Q: What does phonons at Γ and the response to a field (r2SCAN+rVV10) give for germanium(IV) sulfide [P4₂/nmc] (temperature: 300, carriers: holes, doping: 19)?
A: The static permittivity, as AMSET was given it is 8.5 and the polar phonon's effective energy is 35 meV.

Q: What does HSE06, on the structure from r2SCAN give for behierite (tantalum borate)?
A: The electronic permittivity in HSE06 is 4.48.

Task: estimate the r2SCAN+rVV10 result for the (012) surface of ZnInAsTe [I212121].
Answer: surface energy 0.6 J/m²

Task: estimate the Boltzmann equation in r2SCAN, with W's mass set to 96 result for calcium tungsten oxide [I4₁/a] (temperature: 300, mass of: W, mass: 96.0).
Answer: share of the lattice thermal conductivity that is tunnelling between modes at 300 K by the Boltzmann equation in r2SCAN, with one element's mass changed 12.71 %, share of the heat-carrying phonons' scattering that is by four-phonon collisions at 300 K by the Boltzmann equation in r2SCAN, with one element's mass changed 5.9 %, free path beyond which half of the heat is carried at 300 K by the Boltzmann equation in r2SCAN, with one element's mass changed 9.0 nm, lattice thermal conductivity along a at 300 K by the Boltzmann equation in r2SCAN, with one element's mass changed 3.24 W/(m K), lattice thermal conductivity along b at 300 K by the Boltzmann equation in r2SCAN, with one element's mass changed 3.24 W/(m K) and lattice thermal conductivity along c at 300 K by the Boltzmann equation in r2SCAN, with one element's mass changed 3.00 W/(m K)

Task: estimate the r2SCAN+rVV10 result for Ca₂Ni₂Cu [Immm].
Answer: ratio of the second-greatest to the greatest of the three principal plasma energies 0.91, share of sunlight that a flat surface absorbs 44 %, transmittance of daylight through a film 10 nm thick 31 %, plasmonic quality −ε1/ε2 at 633 nm 0.09, reflectance at 633 nm 51 % and contrast of the reflectance between polarisations at 633 nm 19 points

Task: estimate the Boltzmann equation in r2SCAN+rVV10 result for CdGa₄Sb₄S [R3m].
Answer: share of the lattice thermal conductivity that is tunnelling between modes at 300 K by the Boltzmann equation in r2SCAN 0.67 %, ratio of the best direction's lattice thermal conductivity to the worst's at 300 K by the Boltzmann equation in r2SCAN 1.51, lattice thermal conductivity in its worst direction at 300 K by the Boltzmann equation in r2SCAN 9.49 W/(m K), mean width of the phonons, as a share of their frequency, at 300 K by the Boltzmann equation in r2SCAN 0.80 % and mean lattice thermal conductivity in r2SCAN with dispersion forces at 300 K 12.7 W/(m K)

Task: estimate the r2SCAN+rVV10 result for a (011) slab of KSbS₂ [P2₁/c].
Answer: surface energy 0.3 J/m²

Task: estimate the DFT (r2SCAN) result for Sc₂Nb₃Si₃ [Amm2].
Answer: bulk modulus 147 GPa